First-principles data

formula & symmetry & functional & remark & mean electron effective mass [m_e] \\
\hline
TiYAl$_2$O$_6$ & Imm2 & GGA-PBE & doubtful & 1.62 \\